Calculations on an O atom (bonded to 2 In and 2 Zn; 3.16 Å from the defect) at interstitial H (charge -1; as H on metal; nearest metals Zn at 1.7 Å, In at 1.9 Å, In at 2.7 Å, In at 3.1 Å and In at 3.2 Å) in amorphous In-Zn-O with In:Zn = 2:1 with HSE06 on r2SCAN geometries (remark: such values missed their lab check; a learned potential made the glass; usually not the lowest form at this charge; the sign means little, as η is near 1) yield a C_Q(¹⁷O) of 2.22 MHz.
Calculations on an O atom (bonded to 4 In; 2.80 Å from the defect) at an O vacancy (charge 0; the missing O was bonded to 3 In and 1 Zn; nearest metals In at 2.0 Å, In at 2.2 Å, In at 2.5 Å, Zn at 3.3 Å and In at 3.5 Å) in amorphous In-Zn-O with In:Zn = 5:1 with HSE06 on r2SCAN geometries (remark: such values missed their lab check; a learned potential made the glass; it may ionize in a larger cell) yield a C_Q(¹⁷O) of -2.17 MHz.
Calculations on an O atom (bonded to 2 In and 2 Zn; 2.69 Å from the defect) at interstitial H (charge -1; as a hydroxyl; nearest metals Zn at 2.2 Å, In at 2.5 Å, Zn at 2.5 Å, Zn at 2.6 Å and Zn at 2.7 Å) in amorphous In-Zn-O with In:Zn = 1:2 with HSE06 on r2SCAN geometries (remark: such values missed their lab check; a learned potential made the glass; it may ionize in a larger cell; metals trap two of the electrons, and in HSE06 such forms are almost never as stable as charge +1; includes a lasting rearrangement of the glass) yield a C_Q(¹⁷O) of 2.49 MHz.
With r2SCAN meta-GGA, we obtain for an O atom (bonded to 3 Ga; 3.91 Å from the defect) at interstitial H (charge -1; as a hydroxyl; nearest metals Ga at 2.5 Å, Ga at 2.5 Å, Ga at 2.8 Å, Ga at 2.9 Å and Ga at 3.1 Å) in Ga2O3 in the amorphous state (remark: such values missed their lab check; a learned potential made the glass; metals trap two of the electrons) a C_Q(¹⁷O) of 3.78 MHz and an EFG asymmetry parameter η of 0.74.
With r2SCAN meta-GGA, we obtain for an O atom (bonded to 3 In and 1 Zn at 2.07 to 2.29 Å) in non-crystalline In–Ga–Zn oxide with [In]:[Ga]:[Zn] = 3:2:1 (melt-quench model no. 6, without defects) (remark: such values missed their lab check; a learned potential made the glass) a C_Q(¹⁷O) of 1.95 MHz and an EFG asymmetry parameter η of 0.38.
Calculations on an O atom (bonded to 1 In, 2 Ga and 1 Zn at 1.88 to 2.19 Å) in non-crystalline In–Ga–Zn oxide with [In]:[Ga]:[Zn] = 5:1:3 (melt-quench model no. 6, without defects) with r2SCAN meta-GGA (remark: such values missed their lab check; a learned potential made the glass) yield a C_Q(¹⁷O) of 2.78 MHz and an EFG asymmetry parameter η of 0.71.
Calculations on an O atom (bonded to 2 Ga and 1 Zn; 3.94 Å from the defect) at an O vacancy (charge +2; the missing O was bonded to 2 Ga and 1 Zn; nearest metals Zn at 1.8 Å, Ga at 2.1 Å, Ga at 2.6 Å, Zn at 3.0 Å and Ga at 3.3 Å) in amorphous Ga-Zn-O with Ga:Zn = 2:1 with HSE06 on r2SCAN geometries (remark: such values missed their lab check; a learned potential made the glass) yield a C_Q(¹⁷O) of 4.09 MHz.
With HSE06 on r2SCAN geometries, we obtain for an O atom (bonded to 3 In; 2.53 Å from the defect) at an O vacancy holding one H (charge +1; as H on metal; the missing O was bonded to 3 In and 1 Ga; nearest metals In at 2.1 Å, Ga at 2.2 Å, In at 2.2 Å, In at 2.5 Å and In at 3.4 Å) in amorphous In-Ga-O with In:Ga = 3:1 (remark: such values missed their lab check; a learned potential made the glass) a C_Q(¹⁷O) of 6.04 MHz.